crystal  space group  method  mass density [g/cc]  energy above the convex hull of competing phases [meV/atom]  cohesion energy [eV per atom]
MgAl2GeN4  I-42m  r²SCAN  3.89  38  5.14